Task: estimate the HSE06 hybrid DFT result for F on O's site next to interstitial H in α-Al2O3 [R-3c] (in its lowest form at each charge) (remark: not checked against measurements).
Answer: shift of the defect formation energy on -1.5% hydrostatic volume change, q = -2, Fermi level pinned at the valence band maximum 349 meV, shift of the defect formation energy on +1.5% hydrostatic volume change, q = -2, Fermi level pinned at the valence band maximum -355 meV, change in defect formation energy at -2% biaxial strain in the (001) plane for charge state -2, with the Fermi level at the VBM 872 meV, change in defect formation energy at +2% biaxial strain in the (001) plane for charge state -2, with the Fermi level at the VBM -1352 meV, change in defect formation energy at -1% strain under uniaxial stress along [100] for charge state -2, most favorable orientation, Fermi level at the VBM 19 meV and change in defect formation energy at +1% strain under uniaxial stress along [100] for charge state -2, most favorable orientation, Fermi level at the VBM -342 meV

Task: estimate the r²SCAN+rVV10 result for the band of the umbrella of CH3 bonded to N (4 modes per cell) at the reacting site after the step Hf(NEtMe)4 → Hf(NEtMe)3* + NEtMe* on bare (0001)-oriented β-Si3N4 surface (lateral cell size 1.5 nm²) (remark: not checked against measurements; the product may have lower forms).
Answer: infrared intensity I⊥ (per cell, field perpendicular to the surface plane) 4.6 km/mol

Q: What does transition-state theory on rev-vdW-DF2//r²SCAN+rVV10 give for the reaction Si2Cl6 → Si2Cl5* + Cl* at a full inhibitor layer of butanethiol (bound by BuSH → C4H9* + S* + ½ H2; 2.7 per nm²) on bare tungsten(110) (in-plane cell area 1.48 nm², pressure of the gas 10 Pa) (remark: not checked against measurements; an unconfirmed saddle; with estimated vibrations)?
A: The Arrhenius parameter Ea for the rate constant from the adsorbed state at 400 °C is 0.93 eV, the log10[k(400 °C)/s⁻¹] for the adsorbed precursor state reacting is 5.4, the decadic logarithm of the reverse reaction rate constant, k in s⁻¹, at 400 °C is 8.5 and the log10 of the forward rate per site in s⁻¹ at 400 °C, ignoring the reverse reaction is -3.9.

Q: What does r2SCAN meta-GGA give for In-Gd co-doped wurtzite AlN with 4.17% In and 4.17% Gd on the cation sites (fully relaxed Al44In2Gd2N48 supercell, one special quasi-random structure)?
A: The piezoelectrically stiffened longitudinal sound velocity along the c axis is 9.94 km s⁻¹.

Q: What does ωB97M-V/C-PCM//B3LYP-D4 with no outer waters give for the formation of [Sn(C2H3O2)(OH)5]²⁻ from [Sn(OH)6]²⁻ and C2H4O2 in aqueous solution with release of H2O (ligand, in any protonation state: acetate) (remark: not checked against measurements, and ωB97M-V/SMD's mean absolute error on binding constants is 8.1 log units)?
A: The logarithm of the equilibrium constant (log_10 K) at 25 °C is 6.9.

Task: estimate the HSE06 hybrid DFT result for P on Ge's site next to a vacancy of Si in zinc-blende SiGe [F-43m] (an ordered alloy, charge -1, spin 1, about C3v symmetry, nucleus: Ge with 3 Si at 2.41 to 2.43 Å, with the most spin, mean of 3 alike) (remark: the ground state is unsure; the isotropic part lacks core polarization).
Answer: isotropic hyperfine coupling A_iso of the ⁷³Ge nucleus -116 MHz and anisotropic ⁷³Ge hyperfine coupling constant b (A∥ = a + 2b) -6.65 MHz

Q: What does r²SCAN + T-matrix and Boltzmann transport give for C on Al's site in wurtzite AlN [P63mc] (charge +1, no free-carrier scattering, 1e20 defects/cm³) (remark: this method missed its lab check on dopants that give free carriers; the defect's scattering is probably a little low)?
A: The mean defect scattering rate of 2 THz phonons is 0.076 ns⁻¹, the mean defect scattering rate of 3 THz phonons is 0.47 ns⁻¹, the mean defect scattering rate of 4 THz phonons is 1.9 ns⁻¹, the mean defect scattering rate of 6 THz phonons is 14 ns⁻¹, the mean defect scattering rate of 8 THz phonons is 68 ns⁻¹ and the mean defect scattering rate of 12 THz phonons is 130 ns⁻¹.

Task: estimate the rev-vdW-DF2 result for solid Al(C11H22N3Si2)(Me)2 (C11H22N3Si2 has SMILES C[Si](C)(C)[N-]c1cccc(N[Si](C)(C)C)n1) (molecular crystal, space group P21/c, Z = 4 in the primitive cell).
Answer: D_calc 1.085 g cm⁻³ and unique-axis lattice constant 13.484 Å

Q: What does CCSD(T)//ωB97X-D3(BJ) give for the gas-phase electron-impact dissociative ionization HfHCl + e⁻ → H⁺ + HfCl + 2e⁻ (remark: not checked against measurements)?
A: The thermodynamic threshold energy at 0 K is 16.41 eV.

Q: What does a mean-field microkinetic model on optB88-vdW//rev-vdW-DF2 (worse than guessing on published processes) give for thermal ALD of RuAl on Al-terminated RuAl(100) from RuO4, then Al(N(CH3)2)3, then H2 (doses: 10 Pa for 2 s then 100 Pa for 10 s then 100 Pa for 10 s, with 5 s purges) (remark: this model missed its lab check; saturation is unsure, as dense layers rebuild the surface; no growth of RuAl, with solid Al2O3 favoured; that may be false, as this functional puts deposition too far uphill; the co-reactant alone keeps depositing its own metal)?
A: The net Al growth per cycle at 400 °C is 0.00 atoms/nm² and the net Ru growth per cycle at 400 °C is 0.00 atoms/nm².

Q: What does RPBE//r²SCAN+rVV10 give for the etch step NF3(g) → 3 F (each on 1 Zr) + N (on 1 N and 2 Zr) (NF3 breaking its N-F bond) on adsorbate-free ZrN(100) (lateral cell area of 1.36 nm²) (remark: not checked against measurements)?
A: The reaction energy referenced to the separated reactants is -11.26 eV.

Task: estimate the ωB97M-V//ωB97X-D3(BJ) result for gaseous Ge(OH)(dmap) (name: (1-dimethylamino-2-propoxo)(hydroxo)germanium).
Answer: E(cation, optimized) − E(cation, neutral geometry) -0.69 eV

Task: estimate the r²SCAN+rVV10 result for a free-standing (110) slab of monoclinic (P21/c) ZrO2 with 8 cation layers (3 O replaced by NH on each surface per 39 Å² cell) (remark: not checked against measurements).
Answer: surface formation energy (mean of both faces, relative to the crystal and free NH3 and H2O at 0 K) 3.11 J/m^2, E_rel w.r.t. bulk monoclinic P21/c, NH3(g) and H2O(g) at 0 K 933.7 meV per cation and reaction energy relative to the bare film per O replaced by NH, with NH3 consumed and H2O released (negative if favorable) 1.118 eV

Task: estimate the RPBE//rev-vdW-DF2 result for SiFCH3 adsorbed on Si-terminated IrSi(011) (axes b < a < c) (remark: the same calculation in rev-vdW-DF2 missed its lab check).
Answer: ΔEf [CH4(g)/SiH4(g)/HF(g)/H2(g) reference] -1.71 eV

Q: What does PBE0-D3(BJ)/SMD//B3LYP-D4 give for B–O bond cleavage in B(OH)2-OB(OH)2 (a cluster model of B2O3) by HF2⁻ in aqueous solution (3 added explicit waters, c(etchant) = 1 mol/L, along the associative path) (remark: this method missed its lab check; the change with temperature is unreliable)?
A: The log10 of the pseudo-first-order Eyring rate constant per bond in s⁻¹ at 80 °C and 1 mol/L etchant is 3.8.

Q: What does CCSD(T)//ωB97X-D3(BJ) give for the gas-phase dissociative electron attachment e⁻ + In(acac) → In⁻ + acac (acac: acetylacetonato) (remark: not checked against measurements; an atom's spin-orbit lowering may be too small)?
A: The thermodynamic threshold energy at 0 K is 3.58 eV.

Q: What does PBE0-D3(BJ) give for the gas-phase reaction [InHMe2]2 → 2 InHMe2 (remark: not checked against measurements)?
A: The ΔH_diss at 298 K is 99.4 kJ/mol and the reaction entropy at 298 K and 1 bar is 184 J/(mol K).

Task: estimate the RPBE//PBE0-D3(BJ) result for the gas-phase reaction SiHCl3 → SiCl3 + H (remark: not checked against measurements).
Answer: molar enthalpy of reaction at 298 K 345.1 kJ/mol

Task: estimate the PBE0-D3(BJ)//ωB97X-D3(BJ) result for the reaction RuH2F(g) + e⁻ → RuH2(g) + F⁻(g) (remark: not checked against measurements; a species has a lower, rearranged form).
Answer: thermodynamic threshold energy at 0 K 0.84 eV

Q: What does r²SCAN+rVV10 give for the removal of one surface atom as H2O(g) on α-quartz SiO2(0001) with 9.7 geminal silanols per nm², after adsorbing 2.8 HF per nm² (1.44 nm² cell) (remark: not checked against measurements; an upper bound)?
A: The removal energy at the easiest site found, with any ligands taken from the surface is 0.66 eV.

Q: What does HSE06 hybrid DFT give for Cd on Si's site in diamond cubic Si [Fd-3m] (charge 0, spin 1, about C3v symmetry, nucleus: Si with 4 Si at 2.31 to 2.36 Å, 2.31 Å from the atom with the most spin, mean of 3 alike) (remark: the ground state is unsure; the isotropic part lacks core polarization)?
A: The isotropic part of the ²⁹Si hyperfine tensor is 3.85 MHz and the b(²⁹Si) (A∥ = a + 2b) is -0.68 MHz.

Q: What does DD-r²SCAN give for interstitial Rh in 4H-SiC [P63mc] (net spin 2 μB at charge +1 and 1 μB at charge 0, in a metastable form at charge +1) (remark: such values missed their lab check)?
A: The vertical emission energy for radiative electron capture at charge state +1 is 1.78 eV, the vertical defect-to-conduction-band transition energy, initial charge 0 is 3.00 eV, the vertical PL energy, valence band hole captured by the defect at q = 0 is 0.50 eV and the vertical excitation energy from the VBM to the defect level, initial charge state +1 is 1.73 eV.

Task: estimate the optB86b-vdW on r²SCAN geometries result for Zn migration by the vacancy mechanism in TiN [Fm-3m] (on N's site, paired with a vacancy of N, rich limits set by the pure elements or spontaneous vacancies, ignoring other compounds) (remark: the same calculation in r2SCAN missed its lab check; diffusion in real samples may be far faster).
Answer: Ti-rich activation energy for diffusion via equilibrium vacancies 2.78 eV and N-rich activation energy for diffusion via equilibrium vacancies 5.30 eV

Task: estimate the r²SCAN-D4//ωB97X-D3(BJ) result for the gas-phase dissociative electron attachment e⁻ + PhOMe → Ph + OCH3⁻ (parent molecule: anisole) (remark: not checked against measurements).
Answer: thermodynamic threshold energy at 0 K 2.60 eV

Q: What does HSE06 hybrid DFT give for an As vacancy near the Al2O3/cation-terminated In0.5Ga0.5As(001) interface (site bound to 2 Ga and 2 In in In0.5Ga0.5As, 7.9 Å from interface 2, where its lower cation-terminated (001) face meets Al2O3) (remark: one site in one model)?
A: The total spin moment in charge state -1 is 0.00 μB and the min. Ga-In distance across vacancy (charge state -1) is 2.80 Å.

Task: estimate the rev-vdW-DF2//r²SCAN+rVV10 result for the reaction Si2H6(g) + H* → SiH3* + SiH4(g) (exchange with a surface group; the two bonds swap partners) at a surface Ge atom on Ge(001) surface with a 2×1 surface unit cell and H termination (2.56 nm² slab cell) (remark: not checked against measurements).
Answer: Ea (relative to the adsorbed state) 2.01 eV, ΔE‡ measured from the infinitely separated reactants 1.67 eV, reverse barrier height with respect to the products in their adsorbed state 2.28 eV and energetic span δE, max(Ej − Ei) with state j after state i, desorption included 2.01 eV

Task: estimate the harmonic transition-state theory on RPBE//rev-vdW-DF2 result for the reaction Co(acac)2* → Co(CH3C(O)CHC(CH2)O)(acac)* + H* on Co/Si-terminated CoSi(100) (acac: acetylacetonate).
Answer: log10 of the forward rate coefficient in s⁻¹ at 200 °C 3.3, log10 of the forward rate coefficient in s⁻¹ at 300 °C 4.7, log10 of the forward rate coefficient in s⁻¹ at 400 °C 5.7, log10 of the site-normalized backward rate constant in s⁻¹ at unit coverages, 300 °C 9.9 and log10 of the reactive sticking probability at 300 °C -13.3

Task: estimate the ωB97M-V//ωB97X-D3(BJ) result for the gas-phase dissociation InMe(OiPr) → In(OiPr) + CH3 (remark: not checked against measurements).
Answer: BDE(0 K) 0.67 eV

Q: What does ωB97M-V//ωB97X-D3(BJ) give for the gas-phase dissociation SnH2I⁺ → SnHI⁺ + H (remark: not checked against measurements)?
A: The 0 K dissociation energy is 2.78 eV.

Task: estimate the spin-polarized r²SCAN+rVV10 on geometries relaxed without spin result for a shorted capacitor of tetragonal (P4mm) KNbO3 (001) between NbO2-ended SrNbO3(001) electrodes (17 cation planes thick, ending in KO, cubic perovskite SrNbO3 strained to fit the film, abrupt single-domain model, polarity named as it started) (remark: the same calculation in HSE06 missed its lab check; the film lost most of its polarization as it relaxed; sensitive to the k-mesh; carriers spilled into the film in r2SCAN+rVV10, so barriers and fields reflect a pinned band edge, not the interface; rough, as the potential in the film isn't linear).
Answer: electron barrier height for polarization directed away from the interface -0.46 eV, conduction-band offset from the electrode Fermi level (P toward the interface) -0.44 eV, φBp at the interface where P points from the electrode into the film 2.40 eV and hole barrier Φh at the interface with positive bound polarization charge 2.39 eV

Task: estimate the r²SCAN-D4//ωB97X-D3(BJ) result for the gas-phase dissociative electron attachment e⁻ + COCl2 → CCl2⁻ + O (remark: not checked against measurements).
Answer: thermodynamic threshold energy at 0 K 5.54 eV

Q: What does PBE0-D3(BJ)/SMD//B3LYP-D4 give for the aqueous cleavage of the Ge-O bond of GeF3-OGe(OH)3 (a cluster model of GeO2) by H2O2 (keeping its O-O bond) (3 further explicit waters, etchant at 1 mol/L, associative path) (remark: this method missed its lab check)?
A: The relative Gibbs energy of the pre-reactive complex (25 °C, separated reactants as zero) is 20.8 kJ/mol, the Gibbs energy change from the separated reactants to the first intermediate (adduct) at 25 °C is -7.9 kJ/mol, the ΔG of the second intermediate vs. separated reactants (adduct, 25 °C) is -12.4 kJ/mol, the relative Gibbs energy of the third transition state (Ge-O bond formation, 25 °C, separated reactants = 0) is 1.1 kJ/mol, the relative Gibbs energy of intermediate 3 (adduct, 25 °C, separated reactants = 0) is -11.2 kJ/mol and the ΔG(INT4) vs. separated reactants (adduct, 25 °C) is -25.6 kJ/mol.